## trigonal HfTaSe₄ (P3̄m1, no. 164), +1% biaxial strain in the (0001) plane
r2SCAN+D3(BJ) results
strain normal to the (0001) plane: -0.443 %